migration of the F atom deeper into ZrSi2 at its Si-terminated (021) surface, b > a > c, F at 1.6 atoms per nm², from the best surface site into the best site within the top 2.58 Å; r²SCAN+rVV10 + harmonic transition-state theory on rescaled rev-vdW-DF2 geometries and vibrations (remark: not checked against measurements); rate constant at 200 °C expressed as log₁₀(k/s⁻¹) -18.1; rate constant at 300 °C expressed as log₁₀(k/s⁻¹) -12.7; rate constant at 400 °C expressed as log₁₀(k/s⁻¹) -9.0
vitreous GeS2, reaction S-S + H2O → S-OH + H-S of one molecule with one S-S bond, at one 2.05 Å bond picked as typical, with the attacked S bonded to 1 S and 1 Ge, and the leaving S to 1 S and 1 Ge at an angle of 101° to the bond, at the transition state; r²SCAN+rVV10 (remark: a learned potential made the glass; the highest of 2 saddles); QTAIM charge of the attacked S center 0.05 e; Bader charge of the leaving sulfur -0.14 e; partial charge (Bader) on the molecule's O -1.09 e; Bader effective charge of the H atom that undergoes transfer 0.24 e